Relaxed structures from a DFT study of one S atom on free-standing monolayer h-BN with a six-atom hole (one ring)

They can include metastable forms, forms that only their symmetry keeps from distorting, and reference structures, such as a clean host or a free molecule. Many lattices were held, and may come from another functional. Learned potentials proposed many of the starting structures, and made any amorphous part.

A sheet (33 B, 33 N and 1 S atoms), relaxed in r2SCAN+rVV10:
67
Lattice="14.9898 0 0 -7.4949 12.9816 0 0 0 14" pbc="T T F"
N 3.664 0.673 0.019
N 6.19 0.701 0.018
N 8.692 0.707 0.02
N 11.187 0.693 0.025
B 4.974 1.434 0.02
B 7.451 1.427 0.019
B 9.922 1.431 0.021
B 2.728 1.638 0.025
B 12.179 1.587 0.023
N 0.01 2.83 0.028
N 2.476 2.941 0.03
N 4.966 2.876 0.023
N 7.463 2.87 0.017
N 9.967 2.87 0.017
N 12.503 2.883 0.02
B -1.154 3.57 0.023
B 1.145 3.613 0.029
B 6.227 3.607 0.02
B 8.715 3.596 0.015
B 11.215 3.607 0.016
B 3.756 3.664 0.027
N -1.243 5.032 0.019
N 6.23 5.044 0.02
N 8.728 5.028 0.011
N 11.24 5.024 0.01
N 1.243 5.068 0.027
N 3.749 5.081 0.028
B -2.482 5.74 0.012
B 9.988 5.738 0.008
B -0.005 5.775 0.022
B 2.482 5.796 0.028
B 5.002 5.811 0.024
B 7.481 5.763 0.013
N -2.492 7.18 0.009
N -0.003 7.217 0.02
N 2.503 7.233 0.028
N 5.014 7.248 0.023
N 7.49 7.198 0.01
N 10 7.166 0.003
B -3.739 7.884 0.004
B -1.251 7.92 0.013
B 1.247 7.941 0.024
B 8.749 7.877 0.005
B 3.758 7.973 0.026
B 6.268 7.986 0.017
N -3.736 9.322 0.003
N 8.772 9.299 0.003
N -1.261 9.364 0.013
N 1.24 9.379 0.023
N 3.766 9.403 0.025
N 6.302 9.438 0.017
B -4.988 10.005 0.004
B -2.514 10.065 0.009
B -0.012 10.083 0.018
B 2.504 10.097 0.025
B 7.583 10.101 0.011
B 5.029 10.202 0.023
N -5.097 11.433 0.009
N -2.579 11.516 0.012
N -0.048 11.53 0.019
N 2.473 11.535 0.025
N 5.034 11.595 0.026
S -6.834 11.889 0.014
B -3.878 12.18 0.013
B -1.311 12.229 0.016
B 1.223 12.234 0.022
B 3.792 12.186 0.026
